crystal	space group	system	method	net magnetic moment μ [μB per atom]
Fe1 Hg1 O4 Pb2	P4/mmm	-	PBEsol+U	0.50
Pb2FeTaO6	Fm-3m	spins ferromagnetic	revTPSS	0.50